PET-OMAD-S+D3(BJ) (machine-learned potential) gives ordered Mg$_{0.125}$Cd$_{0.875}$S$_{0.125}$Se$_{0.875}$ [P3m1, no. 156] ((0001) biaxial strain, ε$_∥$ = -1.5%, ε$_⊥$ = 0) a lowest ω$_{opt}$(Γ) (< 0 if imaginary) of 13.81 cm^-1.
PBEsol+D3(BJ) gives Cu$_2$ZnGeSe$_2$STe [P1, no. 1] a computed energy band gap of 0.00 eV.
PBEsol predicts that PbGeSi$_3$ [R3m, no. 160] has an average DOS within approximately ±0.2 eV of the Fermi level of 0.140 states/eV per atom, a polycrystalline shear modulus in the Voigt-Reuss-Hill approximation of 32.76 GPa, a modulus of elasticity (Hill average) of 83.88 GPa, an elastic stiffness constant C$_{11}$ of 110.0 GPa, an elastic stiffness constant C$_{12}$ of 46.24 GPa and an elastic stiffness constant C$_{13}$ of 35.34 GPa.
vdW-DF-cx gives RuB2 [Pmmn] (+1% biaxial strain in the (100) plane, other dimensions held) an average DOS within approximately ±0.2 eV of the Fermi level of 0.211 states/eV per atom, a ΔE vs. the undeformed cell of 4.065 meV per atom and a mean in-plane normal stress in the tension-positive convention of 7.486 GPa.